With MS-B86bl, we obtain for Si2Ge3C (No. 44) a density of states within about 0.2 eV of the Fermi level of 0.025 states/eV per atom.
Calculations on MoCo2Al3 (P4/mmm) with DFT-r2SCAN yield a density of states within about 0.2 eV of the Fermi level of 0.651 states/eV per atom.
With DFT-HSE06, we obtain for W2SnS4Se2 (P3m1) a density of states within about 0.2 eV of the Fermi level of 0.151 states/eV per atom.
Calculations on AlBAsSb (No. 25) (+4.5% [001] uniaxial strain) with PBEsol+SOC yield a density of states within about 0.2 eV of the Fermi level of 0.131 states/eV per atom.
With DFT-HSE06, we obtain for Ti4AsSbBi2 (No. 10) a density of states within about 0.2 eV of the Fermi level of 0.420 states/eV per atom.
Calculations on HfZrS2Te2 (No. 156) with optB88-vdW yield a density of states within about 0.2 eV of the Fermi level of 0.193 states/eV per atom, a shear modulus (Hill average) of 16.01 GPa, a Young's modulus (Hill average) of 40.98 GPa, an elastic constant C11 of 95.20 GPa, an elastic constant C12 of 23.23 GPa and an elastic constant C13 of 12.47 GPa.
Calculations on FeSi (P6/mmm) with r2SCAN+rVV10 yield a density of states within about 0.2 eV of the Fermi level of 0.522 states/eV per atom and a largest spin moment on one atom of 1.543 μB.
Calculations on CaPdAgGa (No. 160) (cell parameters taken from CaPdCuGa) with r2SCAN+SOC yield a density of states within about 0.2 eV of the Fermi level of 0.455 states/eV per atom and a mean Fermi velocity of 7.405 10⁵ m/s.
With DFT-HSE06, we obtain for CaAuAg3 (I4mm) a density of states within about 0.2 eV of the Fermi level of 0.357 states/eV per atom.
With optB88-vdW, we obtain for Mg2Y3Sc (No. 123) a density of states within about 0.2 eV of the Fermi level of 1.543 states/eV per atom.
Calculations on YRhC2 (No. 38) with SCAN+rVV10 yield a density of states within about 0.2 eV of the Fermi level of 0.179 states/eV per atom.
Calculations on Pt4Pb (No. 87) with LAK yield a density of states within about 0.2 eV of the Fermi level of 0.883 states/eV per atom.